Simulation summary

TiTaMo4 (P2/m), +0.75% biaxial strain in the (001) plane by DFT (LDA) → average volume per atom 15.5 A^3/atom
ordered Si0.75Sn0.25 (P-4m2), -0.8% biaxial strain in the (001) plane by DFT-PBE → average volume per atom 23.7 A^3/atom